* Zn3Se2S (Cmc21): r²SCAN+rVV10 net spin moment 0.0 Bohr magnetons per atom
* AcRh (P63/mmc): PBEsol net spin moment 0.0 Bohr magnetons per atom
* CsSc6Fe2Os2Te2 (P4/mmm): r2SCAN (remark: the magnetic order is undecided) net spin moment 0.0 Bohr magnetons per atom
* Ge2O6Ti (P-31m): HSE06 net spin moment 0.0 Bohr magnetons per atom
* CrN6Zr3 (Cmc21): r2SCAN net spin moment 0.0 Bohr magnetons per atom
* ordered Ge0.25Si0.75 (P-3m1): r²SCAN+rVV10 net spin moment 0.0 Bohr magnetons per atom
* HgF2·H2O (P-1): r²SCAN+rVV10 net spin moment 0.0 Bohr magnetons per atom
* IrNiO4 (Cmmm): r2SCAN net spin moment 0.0 Bohr magnetons per atom
* O5Sr3Tl4 (P21/m): HSE06 net spin moment 0.0 Bohr magnetons per atom
* BeF4Sn (R3): r²SCAN+rVV10 net spin moment 0.0 Bohr magnetons per atom
* Ag3Hg2Zn2 (I4/mmm): r2SCAN net spin moment 0.0 Bohr magnetons per atom
* CuMg12Ni4O18Sc (P4/nmm): r²SCAN+U net spin moment 0.0 Bohr magnetons per atom